Simulation summary

We ran r2SCAN meta-GGA on Zr<sub>3</sub>RuB<sub>7</sub> (#63) and found that its NN B–B separation is 1.75 Å, its NN Ru–B separation is 2.26 Å and its NN Zr–B separation is 2.50 Å.
When KLi<sub>2</sub>AcI<sub>6</sub> (#146) is calculated with r2SCAN+rVV10, the potassium 3p occupation number per atom is 6.0, the centre of gravity of the occupied K 3p states with respect to the top of the valence band is -12.54 eV, the actinium 6d occupation number per atom is 1.7, the actinium 5f occupation number per atom is 0.5, the centre of gravity of the occupied Ac 5f states with respect to the top of the valence band is -1.96 eV and the iodine 5p occupation number per atom is 5.5.